With r²SCAN, we obtain for a two-dimensional structure of InSbSeSTe (remark: doubtful) a conduction band minimum below the vacuum level of 5.1 eV. With r²SCAN, we obtain for a (10-10) slab of lonsdaleite (C) (H-passivated thin film, t = 13.1 Å) a conduction band minimum below the vacuum level of 0.5 eV. With optB88-vdW, we obtain for the (010) surface of Cd2ZnTe3 (space group Imm2) (13.5 Å film) a conduction band minimum below the vacuum level of 3.8 eV. Calculations on a sheet of rhombohedral Sb2Se3 (space group R-3m) (3 layers) with HSE06 yield a conduction band minimum below the vacuum level of 4.9 eV. Measurements on Sb2Se3 (Pnma) find an electron affinity of 4.15 eV.